Simulation summary

FeCr2S2Se2 in C2/m, +0.8% biaxial strain in the (001) plane / PBE / lattice constant a 12.76 Å / lattice constant b 3.520 Å / lattice constant c 6.171 Å / density 5.151 g/cm³ / mean distance to the nearest neighbour 2.446 Å / shortest distance from Se to its first shell of neighbours 2.478 Å
W7Mo in C2/m / PBE / lattice constant a 5.511 Å / lattice constant b 18.02 Å / lattice constant c 2.756 Å / density 17.80 g/cm³ / mean distance to the nearest neighbour 2.754 Å / β of the conventional cell 109.5 °